{"formula": "monoclinic HfO2", "sg": "P21/c", "case": "interstitial H next to interstitial O, in its lowest form at each charge", "xc": "r2SCAN meta-GGA", "remark": "not checked against measurements", "minimum principal component of the elastic dipole tensor, charge state -1, Fermi level at the valence band maximum (positive for expansion) [eV]": 3.8, "P_2 (principal elastic dipole components ordered P_1 ≤ P_2 ≤ P_3, positive = expansive), q = -1, E_F = E_VBM [eV]": 6.5, "largest eigenvalue of the defect force-dipole tensor at charge -1, with the Fermi level at the valence band edge (positive when the defect expands the lattice) [eV]": 11.3}
{"formula": "4H-SiC", "sg": "P63mc", "case": "interstitial W, in its lowest form at each charge", "xc": "HSE06 hybrid DFT", "remark": "not checked against measurements", "lowest eigenvalue of the elastic dipole tensor in charge state 0 (positive for lattice expansion) [eV]": 6.1, "middle principal value of the elastic dipole tensor P_ij at q = 0 (positive = expands the crystal) [eV]": 28.8, "largest eigenvalue of the defect force-dipole tensor at charge 0 (positive when the defect expands the lattice) [eV]": 28.8}